r2SCAN+rVV10 predicts that a surface Ru atom (bonded to H and 9 Ru, and to Si of the adsorbate; 0.1 Å above the adsorbate-free surface's top heavy atom; one of 3 alike) beside the adsorbed product of the step SiH3* → SiH2* + H* (earlier: SiH4 dissociates at its bond to H) on adsorbate-free Ru(0001) (adsorbed at a surface density of 0.99 × 10¹⁴ per cm²) (remark: the product may have lower forms) has a bond distance R(Ru–H) of 1.80 Å, a Ru-Ru bond length (min) of 2.62 Å, a largest bond length d(Ru–Ru) of 2.80 Å and a Ru–Si(ads) bond length of 2.34 Å. r2SCAN+rVV10 predicts that a surface Ru atom (bonded to H, 6 Al and 4 Ru, and to C of the adsorbate; 0.1 Å above the adsorbate-free surface's top heavy atom; one of 2 alike) beside intact adsorbed NiCp2 on bare RuAl(110) (coverage 1.00 per nm²) (remark: partly dissociated, with a bond stretched by over 18%) has a bond distance R(Ru–H) of 1.85 Å, a minimum bond distance r$_{min}$(Ru–Al) of 2.55 Å, a longest Ru–Al bond length of 2.63 Å, a Ru-Ru bond length (min) of 2.92 Å, a largest bond length d(Ru–Ru) of 3.07 Å and a Ru–C(ads) bond length of 2.26 Å.